Computed values

Crystal, Space group, System, Functional, Remark, Result
hydroxylated m-HfO2(-111) with terminal and bridging OH coverages of 2.3 and 2.3 nm⁻², -, "surface Hf atom (bonded to 6 O, and to N of the adsorbate; 1.5 Å below the adsorbate-free surface's top heavy atom; one of 2 alike) beside intact adsorbed SiH2(NEt2)2, coverage = 0.57/nm2", r2SCAN on r2SCAN+rVV10 geometries, -, "Bader effective charge of hafnium in the ground state 2.64 e; Hf Bader charge (core-hole state, incl. hole charge) 2.75 e; difference between the highest and lowest initial-state Hf 4f7/2 shifts of like atoms 0.18 eV"
B4 ZnO, -, "sulfur–sulfur defect pair (S_{O}–S_{O}), charge +1, spin 1/2, about Cs symmetry, nucleus: S with 4 Zn at 2.27 to 2.34 Å, part of the defect and with the most spin, mean of 2 alike", DD-PBE0 on HSE06 geometries, this charge is never the stable one, ³³S nuclear quadrupole coupling constant -20.5 MHz; spin-up minus spin-down electron count in the atom's Voronoi cell 0.345 electrons
aqueous [Ba(HO2)(H2O)8]⁺ ion, -, "capped square antiprismatic, singlet, ligand bound by 1 OH, protonated at coordinated O; ligand, in any protonation state: peroxide", B3LYP-D4/C-PCM with no outer waters, -, distance from the most positive H to its bonded O atom 0.970 Å; ZPE 529.8 kJ/mol; CN(Ba) 9
"t-HfO2 (101) slab in vacuum (P42/nmc, 6 cation layers)", -, "indexed on a 3.6 × 3.6 × 5.2 Å cell, with 2 H2O taken up on each face, doped with 2 Al for Hf and 1 O vacancy per 45 Å² cell, dopants in the second cation layer at the face with the lower vacuum level before doping", r2SCAN+rVV10, not checked against measurements; includes the doped film's leaving its phase, "energy to dissolve Al from α-alumina, with the displaced host cations forming monoclinic HfO2 0.544 eV per Al"
the reaction N2H4* → NH2NH* + H* on Ir(211) precovered with 1.6 (EtCp) per nm², -, 1.82 nm² cell, harmonic transition-state theory on optB88-vdW//rev-vdW-DF2, the same calculation in rev-vdW-DF2 missed its lab check on clean surfaces' barriers; any barrier to entering the layer is left out, "log₁₀ of the reaction probability per gas-surface collision at 300 °C, without blocking by the layer 0.0"
Ti2AlN, No. 194, "iridium diffusion by exchange with a vacancy, substitutional on the Al site, paired with V_Al", r2SCAN meta-GGA, not checked against measurements; activation energies built on it missed their lab check, "in-plane migration barrier, (001) plane 0.97 eV; highest transition-state energy among the impurity hops, referenced to the ground-state impurity–vacancy complex 0.97 eV"
gaseous HfCl3(NEt2), -, name: trichloro(diethylamido)hafnium, G0W0@ωB97X-D3(BJ)//ωB97X-D3(BJ), not checked against measurements, "ionisation energy of occupied level 1, counted from the highest, degenerate levels grouped 9.3 eV; ionisation energy of occupied level 2, counted from the highest, degenerate levels grouped 11.5 eV; ionisation energy of occupied level 3, counted from the highest, degenerate levels grouped 11.5 eV; ionisation energy of occupied level 4, counted from the highest, degenerate levels grouped 11.9 eV; ionisation energy of occupied level 5, counted from the highest, degenerate levels grouped 11.9 eV; ionisation energy of occupied level 6, counted from the highest, degenerate levels grouped 12.3 eV"
a-InGaZnO (In:Ga:Zn = 5:1:3), -, "In atom (bonded to 5 O; to 6 O without the defect; 1.85 Å from the defect) at an O vacancy (charge 0; the missing O was bonded to 4 In; nearest metals In at 1.8 Å, In at 1.9 Å, In at 1.9 Å, In at 3.6 Å and In at 3.7 Å)", HSE06 on r2SCAN geometries, "such values missed their lab check, which had only other elements; a learned potential made the glass", ¹¹⁵In C_Q -249 MHz
"O-covered InP(110) at a coverage of 0.7 O atoms/nm², starting from the clean surface", -, "reaction O(g) → O(surface), lateral cell area of 1.47 nm²", rev-vdW-DF2//r2SCAN+rVV10, "r2SCAN+rVV10 missed its lab check on metals; this coverage is unstable against its neighbours, or a lower structure was missed", average ΔE of reaction over the coverage range from zero to the present coverage -4.87 eV
C on O's site with added H near the interface of amorphous Al2O3 on amorphous InGa3Zn2O8, -, 5.9 Å into the amorphous InGa3Zn2O8 from interface 1, HSE06 hybrid DFT, one site in one model; includes a wider rearrangement of the stack; an unsure charge correction; the passivant doesn't stay bonded at the defect; its depth differs with its charge; not checked against measurements, "ΔE_pass relative to H2 molecules, EF at mid-gap of a-InGa3Zn2O8 (negative = exothermic) -1.53 eV"
beta-Ga2O3 (010) (clean surface), -, "Cl atom (in Cl3Hf; bonded to Hf) of reacted HfCl4 (split into Cl3Hf (on Ga and O) and Cl (on Ga)), coverage = 0.73/nm2", r2SCAN on r2SCAN+rVV10 geometries, "the surface is metastable, as it has a lower form; other products may be lower", "Bader effective charge of chlorine in the ground state -0.63 e; Cl Bader charge (core-hole state, incl. hole charge) 0.10 e; gain in QTAIM electron population of the adsorbate due to the core hole (exaggerates the charge transfer) 0.29"
wet-chemical Si-H bond oxidation by aqueous H2O2 in a Si(SiH3)3-H cluster representing silicon, -, "single-step oxidation in 1 M etchant, 3 extra water molecules treated explicitly", LC-ωPBE-D3(BJ)/SMD//B3LYP-D4, this method missed its lab check; the change with temperature is unreliable, "log₁₀(k_TST/s⁻¹) per bond (80 °C, [etchant] = 1 M) -13.3"
"hydroxylated α-Al2O3(0001), with 15.3 bridging OH per nm²", -, "reaction CoCp(CO)2 → Co(C5H5)(CO)* + CO (neutral ligand's displacement), 1.37 nm² cell", r2SCAN+rVV10, not checked against measurements; a spin crossing wasn't calculated; a structure isn't fully relaxed; its electronic state is in doubt, activation barrier from the adsorbed state 1.83 eV; apparent activation energy (TS relative to the separated reactants) 1.01 eV; reverse activation energy from the adsorbed products 0.16 eV
WF6 + HBr → WBrF5 + HF (gas-phase protonolysis), -, -, transition-state theory with Eckart tunneling on ωB97M-V//ωB97X-D3(BJ), "this method missed its lab check on rates; part of the path wasn't followed, so the barrier may be higher", log10 of the per-collision reaction probability at 100 °C in the high-pressure limit -19.2; log10 of the per-collision reaction probability at 200 °C in the high-pressure limit -15.9; log10 of the per-collision reaction probability at 300 °C in the high-pressure limit -13.6; log10 of the per-collision reaction probability at 400 °C in the high-pressure limit -12.1
bare GaAs(110), -, "etch step (*AsH)(*F)GaF2 → the surface without it + GaF3(g) (GaF3 leaving; once the site has reacted with 3 HF), 1.35 nm² cell", RPBE//r2SCAN+rVV10, not checked against measurements, energy of reaction to form the isolated products 0.97 eV; E_des of the gaseous product 0.95 eV
the reaction MoO2Br2* → MoOBr2* + O* on Mo(321) precovered with 12.6 NH per nm², -, 1.11 nm² cell, rev-vdW-DF2, "this method missed its lab check on clean surfaces' barriers; it may split as it lands; a ligand has nearly left the adsorbed molecule; the barrier may be far too high, as the top wasn't joined to the reactant; no saddle, as the path falls straight to the products", ΔE_max of the proposed path vs. adsorbed reactant 0.71 eV